ordered Ta0.5Nb0.5As0.25P0.75 in Cm, neutral tantalum vacancy (VTa) (next to 6 P), 24-atom cell by PBE (remark: doubtful) → total magnetization of the cell 0.177 μ_B, largest atomic spin magnetic moment 0.025 μ_B
ordered Ga0.75Al0.25P0.25As0.75 in Cm by PBEsol → computed width of the largest electronic gap close to EF 0.858 eV, computed E_gap (HOMO-LUMO) 0.858 eV
alpha-WB in I41/amd by r2SCAN+SOC (remark: doubtful: it includes the strain energy of another functional's geometry) → enthalpy of formation -0.35 eV/atom; vs experiment: formation enthalpy -71.1 kJ/mol (tetragonal, 298 K)
Rb2SbCl6 in Fm-3m, neutral O interstitial, 36-atom cell, from the pure elements by LDA (remark: doubtful: it includes the strain energy of another functional's geometry) → formation energy E_f -0.39 eV
Ta3Mo in Fm-3m by PBE → volume 17.5 Å³/atom
PtPdSi2 in Pm by PBEsol → mean bond length at the Pd site for 10-fold coordination 2.658 Å
PtPd5Si3 in Amm2, neutral silicon antisite on the platinum site (SiPt), 36-atom cell by WC → N(E) within ~0.4 eV of EF 0.231 states/eV per atom
willemite-II Si3N4 in I-43d, neutral interstitial lithium (Li_i), 28-atom cell by RPBE (remark: doubtful) → total magnetization of the cell 0.111 μ_B, largest atomic spin magnetic moment 0.015 μ_B